First-principles data

| formula | space group | system | method | work function φ [eV] | experiment |
|---|---|---|---|---|---|
| WC-type MoN(11-20) slab | - | 8.6 Å thick film | r2SCAN meta-GGA | 4.37 | MoN (phase not stated): work function 5.33 eV (capacitor top electrode material) |
| HfN2Ti(110) slab | P4/mmm | 4.3 Å thick film | DFT (PBE) | 2.38 | - |